{"formula": "decomposition of surface-bound Mo(CH3C(CH2)(CH3)N)((CH3)3CN) to adsorbed Mo((CH3)3CN) and CH3C(CH2)(CH3)N fragments on the molybdenum (110) surface", "xc": "rev-vdW-DF2", "remark": "this method puts whole depositions too far uphill; a ligand is bound by another atom than usual; a bond is so stretched that an adsorbate may be little more than its pieces", "reaction energy (each species adsorbed separately) [eV]": 0.12}
{"formula": "the reaction Mo(NH2)(Cp)* → Mo(NH2)* + (Cp)* on Mo/N-terminated β-Mo2N(001)", "xc": "RPBE//rev-vdW-DF2", "remark": "this method puts whole depositions too far uphill", "reaction energy (each species adsorbed separately) [eV]": 1.29}
{"formula": "surface reaction Hf(NH2)Cl_ads → Hf(NH2)_ads + Cl_ads on HfN(100), Hf/N termination", "xc": "optB88-vdW//rev-vdW-DF2", "remark": "this method puts whole depositions too far uphill; the program warned about an electronic state", "reaction energy (each species adsorbed separately) [eV]": 0.98}
{"formula": "the reaction Ru(CH2CHCHCH2)* → Ru* + CH2CHCHCH2* on Ru(0001)", "xc": "optB88-vdW//rev-vdW-DF2", "remark": "this method puts whole depositions too far uphill", "reaction energy (each species adsorbed separately) [eV]": -0.14}
{"formula": "amorphous HfO2 at zero adsorbate coverage", "case": "etch step *OH + *OH → *O + H2O(g) (H2O forming from OH and a neighbouring OH; once the site has reacted with 2 HCl), 1.19 nm^2 surface supercell", "xc": "ωB97M-V//r2SCAN+rVV10", "remark": "not checked against measurements; one patch of a glass that a learned potential made; the initial surface may have a lower form", "reaction energy (to the separated products) [eV]": 2.21, "reaction energy (to the adsorbed products, before desorption) [eV]": 0.92}
{"formula": "Si2H6(ad) + F(ad) → SiH3SiH2(ad) + HF(ad) on TiSi2(021) (C49 phase, Si termination, a < c < b)", "xc": "r2SCAN+rVV10//rev-vdW-DF2", "remark": "not checked against measurements", "reaction energy (each species adsorbed separately) [eV]": 0.34}
{"formula": "clean Cu(111) surface", "case": "reaction Hf(NMe2)4 → Hf(NMe2)3* + NMe2* (Hf(NMe2)4 = tetrakis(dimethylamido)hafnium) at a full inhibitor layer of diethyl sulfide (bound by Et2S → C4H9S* + ½ H2; 2.7 per nm²), simulation cell cross-section 1.48 nm²", "xc": "r2SCAN+rVV10", "remark": "not checked against measurements; a product has no bond to the surface, and might desorb; the inhibitors move aside, over an unknown barrier", "reaction energy (from the separated reactants to the adsorbed products) [eV]": 0.10}
{"formula": "the reaction Ti(NH2)CpCl2* → TiCp(NH)Cl2* + H* on N/Ti-terminated TiN(100)", "xc": "RPBE//rev-vdW-DF2", "remark": "this method puts whole depositions too far uphill", "reaction energy (each species adsorbed separately) [eV]": 0.25}
{"formula": "F-terminated Si(111) with one F per top-layer Si atom", "case": "etch step (*Si)SiF3 → *SiF + SiF2(g) (SiF2 leaving; once the site has reacted with 2 F2), 1.15 nm^2 surface supercell", "xc": "HSE06-D3(BJ)//r2SCAN+rVV10", "remark": "r2SCAN+rVV10 missed its lab check on desorption; an adsorbed atom starts beneath the surface", "reaction energy (to the separated products) [eV]": 1.93, "desorption energy of the gaseous product [eV]": 0.40}
{"formula": "surface step TaF2* + H* ⟶ TaF* + HF* on TaSi2(10-12) terminated by Si", "xc": "rev-vdW-DF2", "remark": "this method puts whole depositions too far uphill", "reaction energy (each species adsorbed separately) [eV]": 1.23}
{"formula": "reaction MoCp2* → Mo(cyclo[CCHCHCHCH])(Cp)* + H* on Si-terminated tetragonal MoSi2(112)", "xc": "r2SCAN+rVV10//rev-vdW-DF2", "remark": "this method puts whole depositions too far uphill", "reaction energy (each species adsorbed separately) [eV]": -1.04}
{"formula": "surface reaction AlI2_ads → AlI_ads + I_ads on Al3Sc(111), Al/Sc termination", "xc": "optB88-vdW//rev-vdW-DF2", "remark": "this method puts whole depositions too far uphill", "reaction energy (each species adsorbed separately) [eV]": -0.16}